Formula	Space group	Case	Functional	Remark	Result
interstitial N2 in a-InGaZnO4 (cooling rate 3 K/ps)	-	at the edge of a void, where it stays intact as N2 at net charge 0, one N attached to In at 2.54 Å and the other with no metal neighbor, electron chemical potential at the CBM, N2 gas reservoir	HSE06 (relaxed in HSE06)	a learned potential made the glass; not checked against measurements; without dispersion; one site in one model	formation energy of the defect in the 0 charge state 1.51 eV
reaction Ir(cod)* → Ir* + cod* on Al/Ir-terminated IrAl(110)	-	cod: 1,5-cyclooctadiene	harmonic transition-state theory on RPBE//rev-vdW-DF2	a much lower path may exist; DFT didn't follow the whole path	log₁₀ of the forward rate constant k_f (s⁻¹) at 200 °C -15.8; log₁₀ of the forward rate constant k_f (s⁻¹) at 300 °C -10.8; log₁₀ of the forward rate constant k_f (s⁻¹) at 400 °C -7.3; log10(k_rev/s⁻¹) at 300 °C, per site at unit coverages 5.5
*MoO2Cl2 → *MoOCl2 + *O over Mo(111)	-	-	rev-vdW-DF2	this method missed its lab check; it probably has a faster way to split	energy barrier for the surface reaction from the adsorbed initial state 0.56 eV; energy of the activated complex relative to the reactant in the gas phase -5.60 eV
C–C scission C2(a) → 2 C(a) on the Co(0001) slab	-	-	rev-vdW-DF2	this method missed its lab check	energy barrier for the surface reaction from the adsorbed initial state 1.45 eV
Cu2HfP2	P-3m1, #164	relaxed using the r2SCAN functional	r²SCAN + spin-orbit coupling + Boltzmann transport with a constant mean free path	the same calculation in r2SCAN missed its lab check; the mean Hall coefficient's sign depends on the scattering that is assumed	ordinary R_H (B ∥ a, B → 0, 295 K) -10.5 ×10⁻¹⁰ m³/C; ordinary Hall coefficient R_0 in the low-field limit (T = 295 K, H ∥ c, negative for electrons) 10.7 ×10⁻¹⁰ m³/C; ordinary Hall coefficient R_0 in the weak-field limit at 295 K, averaged over directions (negative for electron-like carriers) -3.41 ×10⁻¹⁰ m³/C
a (001) superlattice of rutile TiO2 and SnO2	-	1 and 1 cation planes in turn, stress-free, space group Cmm2	LDA	not checked against measurements	calculated VBM–CBM gap 1.87 eV
I⁻ production by DEA to gas-phase SiHFI2 with SiHFI as the neutral fragment	-	-	ωB97M-V//ωB97X-D3(BJ)	not checked against measurements	thermodynamic threshold energy at 0 K 0.21 eV
gas-phase dissociative electron attachment e⁻ + SnMe2(NMe2) → SnMe2 + NMe2⁻	-	-	r²SCAN-D4//ωB97X-D3(BJ)	not checked against measurements	thermodynamic threshold energy at 0 K 1.18 eV